First-principles data

rutile TiO₂/GeO₂ (001) superlattice, alternating 7 and 1 cation layers, zero stress, space group C2/m, ideal rutile axes with a ≤ b by PBEsol on r2SCAN+rVV10 geometries (remark: this method missed its lab check) → optical permittivity along a 6.91, optical permittivity along b 6.91, optical permittivity along c 8.20
perovskite modification of SrTiO₃, (110) film clamped to the lattice of CaRuO3, space group Imm2, pseudocubic axes a ≤ b by DFT (PBEsol) (remark: the same calculation in PBEsol on the r2SCAN+rVV10 structure missed its lab check) → optical permittivity along a 6.26, optical permittivity along b 6.26, optical permittivity along c 6.30
rutile cell of 8 TiO₂ formula units in which hafnium replaces 6 of the titanium atoms, SG Cm, 1 SQS cell, unstressed, ideal-rutile axes a ≤ b by PBEsol on r2SCAN+rVV10 geometries (remark: this method missed its lab check) → optical permittivity along a 5.07, optical permittivity along b 5.07, optical permittivity along c 5.79
rutile-structured TiO₂ with 2 aluminum substituted for titanium and 1 missing oxygen atom per 8 formula units, Cm configuration, lowest in energy of those found, (110) film with in-plane lattice 50% of the way from unstrained to IrO₂-matched, axes in the ideal rutile setting, b ≥ a by DFT (LDA) (remark: the same calculation in PBEsol on the r2SCAN+rVV10 structure missed its lab check) → optical permittivity along a 5.73, optical permittivity along b 5.73, optical permittivity along c 6.51
TiO₂ in the rutile structure with Pb on 2 of the Ti sites and vacancies on 2 of the O sites in 8 formula units, stress-free Cm structure, most stable atomic arrangement found, ideal rutile cell setting (a ≤ b) by DFT (LDA) (remark: the same calculation in PBEsol on the r2SCAN+rVV10 structure missed its lab check; the rutile cell is probably only metastable; the rutile cell is partly reconstructed) → optical permittivity along a 7.15, optical permittivity along b 7.15, optical permittivity along c 7.11
perovskite modification of KTaO₃, biaxially strained (001) film, ε = +1%, Amm2 structure, pseudocubic axes apc ≤ bpc by DFT (PBEsol) (remark: the same calculation in PBEsol on the r2SCAN+rVV10 structure missed its lab check) → optical permittivity along a 5.29, optical permittivity along b 5.29, optical permittivity along c 5.41
TiO₂ crystallized in the anatase phase, (101)-oriented film under -1% biaxial strain, space group C2/m, axes of the ideal anatase cell by DFT (LDA) (remark: the same calculation in PBEsol on the r2SCAN+rVV10 structure missed its lab check) → optical permittivity along a 6.80, optical permittivity along b 6.99, optical permittivity along c 6.25
rutile-structured TiO₂ with 1 magnesium substituted for titanium and 1 missing oxygen atom per 12 formula units, most favorable arrangement found, cell and ions relaxed, space group Pm, axes referred to ideal rutile, a ≤ b by PBEsol on r2SCAN+rVV10 geometries (remark: this method missed its lab check) → optical permittivity along a 6.47, optical permittivity along b 6.47, optical permittivity along c 7.57
perovskite SrTiO3 with 2 Y for Ti and 1 O vacancy in 4 formula units, lowest arrangement found, stress-free, space group Pm, pseudocubic axes a ≤ b ≤ c by DFT (PBEsol) (remark: the same calculation in PBEsol on the r2SCAN+rVV10 structure missed its lab check) → optical permittivity along a 4.46, optical permittivity along b 4.55, optical permittivity along c 4.17
perovskite modification of SrTiO₃, R3c, cell relaxed at zero pressure, pseudocubic frame with a ≤ b ≤ c by DFT (PBEsol) (remark: the same calculation in PBEsol on the r2SCAN+rVV10 structure missed its lab check; its symmetry isn't settled) → optical permittivity along a 6.17, optical permittivity along b 6.17, optical permittivity along c 6.15
anatase cell of 8 TiO₂ units in which magnesium replaces 1 of the titanium atoms and fluorine replaces 2 of the oxygen atoms, most stable configuration found, fully relaxed cell, Cm symmetry, parent anatase axes a ≤ b by DFT (LDA) (remark: the same calculation in PBEsol on the r2SCAN+rVV10 structure missed its lab check) → optical permittivity along a 6.08, optical permittivity along b 5.48, optical permittivity along c 5.39
Ruddlesden-Popper Sr3Ti2O7 with 2 Zr for Ti in 2 formula units, lowest arrangement found, stress-free, space group P21/m, the ideal Ruddlesden-Popper cell's axes a ≤ b by PBEsol on r2SCAN+rVV10 geometries (remark: this method missed its lab check; its symmetry isn't settled) → optical permittivity along a 4.89, optical permittivity along b 4.89, optical permittivity along c 4.77
Ruddlesden-Popper Ba2ZrO4, stress-free, space group P42/ncm, the ideal Ruddlesden-Popper cell's axes a ≤ b by DFT (LDA) (remark: the same calculation in PBEsol on the r2SCAN+rVV10 structure missed its lab check; functionals give different space groups) → optical permittivity along a 4.52, optical permittivity along b 4.52, optical permittivity along c 4.66
perovskite SrTiO₃ with 1 W substituting for Ti and 1 Sr vacancy per 8 formula units, lowest arrangement found, stress-free, space group R3, pseudocubic axes a ≤ b ≤ c by PBEsol on r2SCAN+rVV10 geometries (remark: this method missed its lab check) → optical permittivity along a 6.14, optical permittivity along b 6.14, optical permittivity along c 6.14
anatase TiO2 with 1 Sc for Ti and 1 Ta for Ti in 16 formula units, lowest arrangement found, stress-free, space group Pmm2, the ideal anatase cell's axes a ≤ b by DFT (PBEsol) (remark: the same calculation in PBEsol on the r2SCAN+rVV10 structure missed its lab check) → optical permittivity along a 6.57, optical permittivity along b 6.54, optical permittivity along c 5.97
4-formula-unit SrTiO₃ perovskite supercell with 1 La substituted for Sr and 1 Al for Ti, lowest arrangement found, (001) film clamped to the lattice of SrMoO3, space group P1, pseudocubic axes a ≤ b by DFT (LDA) (remark: the same calculation in PBEsol on the r2SCAN+rVV10 structure missed its lab check; for one orientation of the dopants) → optical permittivity along a 5.59, optical permittivity along b 5.66, optical permittivity along c 5.70
rutile TiO₂ with 1 Ti replaced by Al and 1 by Sb in a supercell of 8 formula units, lowest-energy configuration found, zero stress, space group Imm2, ideal rutile axes a ≤ b by DFT (LDA) (remark: the same calculation in PBEsol on the r2SCAN+rVV10 structure missed its lab check) → optical permittivity along a 6.22, optical permittivity along b 6.22, optical permittivity along c 7.28
anatase TiO2 with 2 Ce for Ti in 8 formula units, one quasi-random cell, stress-free, space group P-1, the ideal anatase cell's axes a ≤ b by DFT (PBEsol) (remark: the same calculation in PBEsol on the r2SCAN+rVV10 structure missed its lab check; the anatase cell is partly reconstructed) → optical permittivity along a 6.59, optical permittivity along b 7.06, optical permittivity along c 6.27
perovskite-phase SrTiO₃ with Ca occupying 4 of the Sr sites in 8 formula units, one quasi-random cell, (110) film clamped to the lattice of SrRuO3, space group P1, pseudocubic axes a ≤ b by PBEsol on r2SCAN+rVV10 geometries (remark: this method missed its lab check; functionals give different space groups; for one orientation of the dopants) → optical permittivity along a 6.05, optical permittivity along b 5.52, optical permittivity along c 6.04
perovskite SrTiO3 with 1 Mg for Sr in 4 formula units, stress-free, space group Pm, pseudocubic axes a ≤ b ≤ c by DFT (LDA) (remark: the same calculation in PBEsol on the r2SCAN+rVV10 structure missed its lab check) → optical permittivity along a 5.98, optical permittivity along b 5.85, optical permittivity along c 5.32
rutile-structured TiO₂ with 2 indium substituted for titanium and 2 interstitially incorporated lithium per 8 formula units, most stable ordering identified (C2), optimized at zero stress, undistorted rutile axes labeled so that a ≤ b by PBEsol on r2SCAN+rVV10 geometries (remark: this method missed its lab check) → optical permittivity along a 5.59, optical permittivity along b 5.72, optical permittivity along c 6.53
TiO₂ (rutile), (100) film strained 50% of the way to the lattice of SnO2, space group Pnn2, the ideal rutile cell's axes by PBEsol on r2SCAN+rVV10 geometries (remark: this method missed its lab check) → optical permittivity along a 7.16, optical permittivity along b 7.54, optical permittivity along c 7.96
perovskite-type SrTiO₃/LaAlO₃ superlattice with (110) interfaces, 1 and 1 cation planes in turn, stress-free, space group Pmma, pseudocubic axes a ≤ b by DFT (LDA) (remark: the same calculation in PBEsol on the r2SCAN+rVV10 structure missed its lab check; its symmetry isn't settled) → optical permittivity along a 5.23, optical permittivity along b 5.23, optical permittivity along c 5.34
perovskite SrTiO3 with 1 Hf for Ti in 4 formula units, (001) film at -2% biaxial strain, space group P4, pseudocubic axes a ≤ b by PBEsol on r2SCAN+rVV10 geometries (remark: this method missed its lab check; for one orientation of the dopants) → optical permittivity along a 5.68, optical permittivity along b 5.68, optical permittivity along c 5.39
rutile TiO2 with 1 Si for Ti in 8 formula units, (110) film at -2% biaxial strain, space group C2/m, the ideal rutile cell's axes a ≤ b by DFT (PBEsol) (remark: the same calculation in PBEsol on the r2SCAN+rVV10 structure missed its lab check; for one orientation of the dopants) → optical permittivity along a 6.29, optical permittivity along b 6.29, optical permittivity along c 7.64
perovskite modification of SrSnO₃, P21/m film in (001) orientation, strained -2% along both in-plane directions, a ≤ b in the pseudocubic basis by DFT (LDA) (remark: the same calculation in PBEsol on the r2SCAN+rVV10 structure missed its lab check) → optical permittivity along a 4.28, optical permittivity along b 4.26, optical permittivity along c 4.36
perovskite SrTiO3 with 1 Si for Ti in 4 formula units, stress-free, space group P4/m, pseudocubic axes a ≤ b ≤ c by DFT (LDA) (remark: the same calculation in PBEsol on the r2SCAN+rVV10 structure missed its lab check) → optical permittivity along a 5.75, optical permittivity along b 5.75, optical permittivity along c 5.71
anatase TiO₂ co-doped with 1 Ca and 2 Ta on Ti sites per 8 formula units, lowest in energy of the arrangements tried, cell shape and volume relaxed, space group P1, parent anatase cell axes with a ≤ b by DFT (PBEsol) (remark: the same calculation in PBEsol on the r2SCAN+rVV10 structure missed its lab check) → optical permittivity along a 5.79, optical permittivity along b 5.62, optical permittivity along c 5.23
TiO₂ (rutile), (111) epi layer, fully strained to RuO₂, sp. gr. Cm, ideal rutile cell setting, a ≤ b by DFT (PBEsol) (remark: the same calculation in PBEsol on the r2SCAN+rVV10 structure missed its lab check; its symmetry isn't settled) → optical permittivity along a 7.19, optical permittivity along b 7.19, optical permittivity along c 8.52
rutile-structured TiO₂ with 2 scandium substituted for titanium and 1 missing oxygen atom per 8 formula units, coherent epitaxial (101) film on SnO₂, most stable of the arrangements tested, P1 structure, in the ideal rutile frame by DFT (LDA) (remark: the same calculation in PBEsol on the r2SCAN+rVV10 structure missed its lab check) → optical permittivity along a 5.67, optical permittivity along b 5.71, optical permittivity along c 6.49
perovskite SrTiO3 with 1 Hf for Ti in 4 formula units, (001) film clamped to the lattice of SrMoO3, space group P1, pseudocubic axes a ≤ b by PBEsol on r2SCAN+rVV10 geometries (remark: this method missed its lab check; for one orientation of the dopants) → optical permittivity along a 5.50, optical permittivity along b 5.50, optical permittivity along c 5.49
perovskite-type SrTiO₃/LaAlO₃ superlattice with (111) interfaces, 3/1 cation monolayers per period, unstressed, P1 phase, a ≤ b ≤ c in pseudocubic notation by DFT (LDA) (remark: the same calculation in PBEsol on the r2SCAN+rVV10 structure missed its lab check) → optical permittivity along a 5.64, optical permittivity along b 5.67, optical permittivity along c 5.72